Computed values

transition-state theory on r²SCAN+rVV10 gives the reaction [C4H9S]* + MoO2Cl2 → Cl* + [C4H9S]MoO2Cl at a full inhibitor layer of butanethiol (bound by BuSH → C4H9S* + H*; 0.7 per nm²) on dehydrated amorphous SiO2 with 1.4 free OH groups per nm² and strained, exposed Si atoms (1.45 nm² supercell, gas pressure 10 Pa) (remark: not checked against measurements; one patch of a glass that a learned potential made; the slab has a lower form; with estimated vibrations) an Arrhenius activation energy referenced to the adsorbed state at 400 °C of 1.03 eV, a log10(ν / s⁻¹) of the reaction out of the adsorbed state at 400 °C of 11.8, a decadic logarithm of the rate coefficient in s⁻¹ for reaction out of the adsorbed state at 400 °C of 4.1, a decadic logarithm of the reverse reaction rate constant, k in s⁻¹, at 400 °C of 5.8 and a decadic logarithm of the reaction probability per incident molecule at 400 °C of -7.9.

optB88-vdW//rev-vdW-DF2 gives the reaction RuCp2* → Ru(Cp)* + (Cp)* on Ru(10-11) (remark: the same calculation in rev-vdW-DF2 missed its lab check; the saddle is mainly another motion than the bond's breaking) a forward barrier Ea,fwd, referenced to the adsorbed reactant of 1.22 eV and an ETS relative to the gas-phase reactant of -0.05 eV.

DFT-r2SCAN gives a Zr atom (bonded to 7 O at 2.05 to 2.48 Å; 3.4 Å from the defect's centre; 5.4 Å into the orthorhombic Hf0.5Zr0.5O2 from the electrode's outer plane that the polarization points towards) at La on Hf's site (2.8 Å into the orthorhombic Hf0.5Zr0.5O2 from the electrode's outer plane that the polarization points towards) in a stack of TiN(111)/o-Hf0.5Zr0.5O2/TiN(111) capacitor with 5.6 excess O atoms/nm² (remark: one small model of the interface; the oxide has a head-to-head domain wall) a ground-state Bader charge of Zr of 2.42 e.

r²SCAN-D4//ωB97X-D3(BJ) gives the gas-phase ion-pair formation e⁻ + BCl3(NCMe) → BCl2(NCMe)⁺ + Cl⁻ + e⁻ (NCMe: acetonitrile) (remark: not checked against measurements) a thermodynamic threshold (T = 0 K) of 6.39 eV.

scalar-relativistic CCSD(T) gives an isolated pair of neutral He and Ba atoms (lowest electronic state found, relative to the separate atoms) (remark: not checked against measurements) a V(r = 0.35 Å) of 673.8 eV, a V(r = 0.4 Å) of 490.1 eV, a V(r = 0.45 Å) of 368.5 eV, a V(r = 0.5 Å) of 283.4 eV, a V(r = 0.6 Å) of 173.6 eV and a V(r = 0.7 Å) of 109.1 eV.

ωB97M-V//ωB97X-D3(BJ) gives gaseous YF (name: yttrium monofluoride) (remark: not checked against measurements; more diffuse functions might bind the anion more) an electron affinity (adiabatic) of 0.13 eV and a vertical detachment energy of the anion of 0.16 eV.

r²SCAN-D4//ωB97X-D3(BJ) gives the gas-phase dissociative ionization e⁻ + PMe2(OSiMe3) → PMe(OSiMe3)⁺ + CH3 + 2 e⁻ (remark: not checked against measurements) a thermodynamic threshold (T = 0 K) of 9.70 eV.

DFT-r2SCAN predicts that (H2)_i in amorphous In–Ga–Zn–O (In:Ga:Zn = 10:1:1) (mean over sites beside voids) (remark: a learned potential made the glass; not checked against measurements) has a lowest single-hop barrier for H2 dissociation into a metal-bound H and a hydroxyl in charge state 0 of 0.39 eV and a lowest single-hop migration barrier of H2 in charge state 0 of 1.08 eV.

rev-vdW-DF2 gives an ordered monolayer of the sulfonic acid C18H38O3S (R-SO3H → RSO3* + ½ H2, R = octadecyl) on adsorbate-free Cu(111) surface (remark: not checked against measurements; a small difference, which magnifies errors) a reaction energy per additional molecule as coverage goes from 3.64 to 4.55 nm⁻² (negative if favourable) of -2.9 eV and a reaction energy per additional molecule as coverage goes from 4.55 to 5.21 nm⁻² (negative if favourable) of -1.8 eV.

scalar-relativistic CCSD(T) gives the Cs–Hf pair (neutral atoms, isolated) (lowest state found, head-on (180° c.m. scattering), c.m. energies) (remark: not checked against measurements; lacks spin-orbit coupling, which matters here) a distance of closest approach r0 at E = 1 eV of 2.545 Å, a distance of closest approach r0 at E = 10 eV of 1.930 Å, a distance of closest approach r0 at E = 30 eV of 1.624 Å and a distance of closest approach r0 at E = 100 eV of 1.293 Å.

PBE0-D3(BJ)//ωB97X-D3(BJ) predicts that the gas-phase electron-impact dissociative ionization e + RuF(CO) → RuF⁺ + CO + 2e (remark: not checked against measurements) has a thermodynamic threshold (T = 0 K) of 10.39 eV.

DFT-r2SCAN gives a Zn atom (bonded to 4 O at 1.90 to 2.03 Å) in underdense amorphous InGaZnO4 of density 4.75 g/cm³ (melt-quench model no. 2, without defects) (remark: such values missed their lab check; a learned potential made the glass) a ⁶⁷Zn quadrupolar coupling constant C_Q of 19.7 MHz and a quadrupolar asymmetry of 0.71.

B2GP-PLYP-D3(BJ)//ωB97X-D3(BJ) predicts that the gas-phase ion-pair formation e⁻ + GaH2(OMe) → GaH2⁺ + OCH3⁻ + e⁻ (remark: not checked against measurements) has a thermodynamic threshold (T = 0 K) of 9.53 eV.

PBE0-D3(BJ)/SMD//B3LYP-D4 with 12 explicit outer waters predicts that the formation of [FeF(H2O)5]⁺ from [Fe(H2O)6]²⁺ and F⁻ in water with loss of H2O (remark: the same calculation in ωB97M-V/SMD missed its lab check; the method's mean absolute error on like measurements is 2.2 log units) has a log10 K_assoc at T = 25 °C of 3.7.

LAK on r²SCAN geometries predicts that an In atom (bonded to 6 O; 3.31 Å from the defect) at an O vacancy holding one H (charge +1; as H on metal; the missing O was bonded to 2 In and 1 Zn; nearest metals Zn at 1.8 Å, In at 2.0 Å, In at 2.3 Å, In at 3.3 Å and Zn at 3.5 Å) in non-crystalline In–Ga–Zn oxide with [In]:[Ga]:[Zn] = 2:1:3 (remark: such values missed their lab check, which had only other elements; a learned potential made the glass) has a quadrupole coupling constant C_Q of ¹¹⁵In of -211 MHz.

DFT-HSE06 gives CaNiGe2 [Cmcm] (r2SCAN structure, axes c < a < b) an average Fermi velocity of 8.34 ×10⁵ m/s.

scalar-relativistic r²SCAN gives the Ne–Mn pair (neutral atoms, isolated) (lowest state found, E(AB) − E(A) − E(B)) (remark: not checked against measurements) a V(r = 0.125 Å) of 12096.1 eV, a V(r = 0.15 Å) of 8752.6 eV, a V(r = 0.2 Å) of 4980.8 eV, a V(r = 0.25 Å) of 3106.0 eV, a V(r = 0.3 Å) of 2087.8 eV and a V(r = 0.35 Å) of 1469.1 eV.

RPBE gives the (334)[1-10] STGB in β-Sn (remark: not checked against measurements; a lower structure may exist; the work of separation may be too high; the boundary is a wide layer) a work of separation, W_sep of 0.43 J/m^2.

DFT-PBEsol gives B hopping between interstitial positions in body-centered cubic molybdenum (path: the lowest for long-range travel) (remark: this method missed its lab check) an activation energy for migration under hydrostatic strain, volume change -1.5% of 1.263 eV, an activation energy for migration under hydrostatic strain, volume change +1.5% of 1.237 eV, an Em at -2% biaxial (110) in-plane strain, most favourable orientation of 1.132 eV, an Em at +2% biaxial (110) in-plane strain, most favourable orientation of 1.277 eV, a lowest migration barrier over all orientations with uniaxial stress along [100] giving -1% strain of 1.174 eV and a lowest migration barrier over all orientations with uniaxial stress along [100] giving +1% strain of 1.307 eV.

LAK on r²SCAN geometries predicts that an O atom (bonded to 2 In, 1 Ga and 1 Zn; 2.48 Å from the defect) at interstitial H (charge -1; as H on metal; nearest metals In at 1.8 Å, Zn at 1.9 Å, Ga at 2.7 Å, In at 2.9 Å and In at 3.3 Å) in non-crystalline In–Ga–Zn oxide with [In]:[Ga]:[Zn] = 3:1:1 (remark: such values missed their lab check; a learned potential made the glass; usually not the lowest form at this charge) has a ¹⁷O quadrupole coupling constant (C_Q) of -3.40 MHz.

LAK on r²SCAN geometries predicts that a Ga atom (bonded to 4 O at 1.80 to 1.92 Å) in amorphous indium-gallium oxide (1:2 In:Ga) (melt-quench model no. 2, without defects) (remark: such values missed their lab check; a learned potential made the glass) has a ⁷¹Ga QCC (C_Q) of -18.9 MHz.

DFT-PBEsol predicts that the band of the N-H stretch of weakly hydrogen-bonded NH bonded to two Si (one mode per cell) at the reacting site after the step N-MoF5* + NH3 → N-MoF4(NH2)* + HF (earlier: MoF6 binds at N-H and loses F as HF; one surface proton had also moved) on β-Si3N4(0001) with 6.0 NH2/nm² and 6.0 NH/nm² (supercell cross-section 1.5 nm²) (remark: such values missed their lab check in r2SCAN+rVV10; the product may have lower forms) has a harmonic frequency of 3356 cm⁻¹.

DFT-r2SCAN gives P42/nmc-phase HfO2 whose cation sites are 12.5% Sm and whose O sites are 3.12% vacant, the vacancies compensating the dopant (zero external stress, random alloy modelled by one Hf28Sm4O62 SQS) (remark: the same calculation in r2SCAN+rVV10 missed its lab check; the tetragonal cell is distorted, and is tetragonal only on average; nearer to cubic than to tetragonal) a total energy relative to the ferroelectric orthorhombic phase (Pca21) of -9.8 meV per formula unit.

r²SCAN-D4//ωB97X-D3(BJ) predicts that the gas-phase dissociative electron attachment e⁻ + SiMe(OEt)3 → Si(OEt)3⁻ + CH3 (remark: not checked against measurements) has a thermodynamic threshold (T = 0 K) of 2.52 eV.